First-principles data

PET-OMat-S (machine-learned potential) gives Se-site I (ISe) in Cd2SeTe (space group R3m) (1-in-7 replacement) a substitution energy of 0.3 eV.
DFT-LDA gives As-site P (PAs) (site 7 of 7) in SbAs7 (space group Pm) (1-in-28 replacement) (remark: doubtful: it includes the strain energy of another functional's geometry) a substitution energy of 0.2 eV.
DFT-LDA gives Cd-site Al (AlCd) in beta-H2CdO2 (+1% biaxial strain in the (0001) plane (indexed on the ordered cell), 1 in 6) a substitution energy of -3.1 eV.
DFT (PBEsol) gives Te substituting for Cl in rock-salt KCl (space group Fm-3m) (1 in 16) a substitution energy of 4.0 eV.
r2SCAN meta-GGA gives Zn-site Cu (CuZn) (site 2 of 2) in HgCdZn2S4 (space group P3m1) (1-in-8 replacement) a substitution energy of 1.9 eV.
vdW-DF-C09 predicts that K-site Na (NaK) in potassium chlorostannate (space group P21/c) (1-in-8 replacement) (remark: doubtful: it includes the strain energy of another functional's geometry) has a substitution energy of 0.9 eV.
PET-OMat-S (machine-learned potential) predicts that Br substituting for Se (site 2 of 2) in CdZn4S3Se2 (space group Cm) (1 in 6) has a substitution energy of 0.7 eV.
PBE+D3(BJ) predicts that Mo-site vanadium in WMoSe4 (space group P-6m2) (biaxial ε∥ = -1.6% on (0001), doping level 1/4) has a substitution energy of 0.2 eV.
SevenNet-0 (machine-learned potential) predicts that O-site F (FO) in Ba2ZrTiO6 (space group Fm-3m) (1-in-24 replacement) has a substitution energy of -0.6 eV.
TPSS gives Sn-site Bi (BiSn) in rock-salt tin antimonide (1-in-16 replacement) (remark: doubtful) a substitution energy of 0.1 eV.
PET-OMat-S (machine-learned potential) gives Al-site Ge (GeAl) in LaYAl2O6 (space group R32) (1-in-8 replacement) a substitution energy of 4.9 eV.
SCAN gives B substituting for C (next to 6 Hf) in Hf3TaC4 (space group R-3m) (1 in 16) (remark: doubtful: it includes the strain energy of another functional's geometry) a substitution energy of 1.4 eV.
PET-OMAD-S (machine-learned potential) gives Te-site Bi (BiTe) (next to 3 Re) in ReMoS2Te2 (space group P3m1) (1-in-8 replacement) (remark: doubtful: it includes the strain energy of another functional's geometry) a substitution energy of -0.1 eV.
DFT (PBEsol) gives N-site Si (SiN) (next to 3 Al and 1 In) in InAlN2 (space group Cm) (+1% biaxial strain in the (10-10) plane (indexed on the ordered cell), 1 in 16) a substitution energy of 4.4 eV.
PET-OMat-S (machine-learned potential) predicts that Ni-site Pd (PdNi) in Co2NiAl (space group I4/mmm) (1-in-8 replacement) has a substitution energy of 0.1 eV.
DFT (PBEsol) gives N substituting for O (6-fold site) in RbNaH2O2 (space group Pm) (1 in 12) a substitution energy of 4.9 eV.
PET-OMAD-S (machine-learned potential) predicts that Mo substituting for Nb in C15 NbCr2 (space group Fd-3m) (1 in 8) has a substitution energy of 0.3 eV.
vdW-DF predicts that P-site S (SP) in Zn2PBr (space group R3m) (+1% biaxial strain in the (0001) plane (indexed on the ordered cell), 1 in 7) (remark: doubtful: it includes the strain energy of another functional's geometry) has a substitution energy of -0.3 eV.
DFT (PBE) predicts that Mg-site Ag (AgMg) in MgRuSn4 (space group I4/mcm) (1-in-4 replacement) has a substitution energy of 0.6 eV.
DFT-LDA predicts that Te-site Bi (BiTe) in MoSeTe (space group P-6m2) (1-in-8 replacement) (remark: doubtful: it includes the strain energy of another functional's geometry) has a substitution energy of 1.3 eV.
DFT (PBE) predicts that C substituting for B in Ni2B (space group I4/mcm) (1 in 8) (remark: doubtful: it includes the strain energy of another functional's geometry) has a substitution energy of 2.3 eV.
rev-vdW-DF2 gives I substituting for Te (next to 6 Ge) in Ge2SbAlTe5 (space group P3m1) (1 in 20) a substitution energy of -0.1 eV.
DFT (PBEsol) predicts that In-site Ti (TiIn) in ScInN2 (space group R-3m) (+1.6% biaxial strain in the (0001) plane (cubic {111}), 1 in 7 substituted) has a substitution energy of -2.8 eV.
DFT (PBE) predicts that S substituting for N (site 4 of 4) in Si2GeN4 (space group P21/m) (1 in 16) (remark: doubtful) has a substitution energy of 4.5 eV.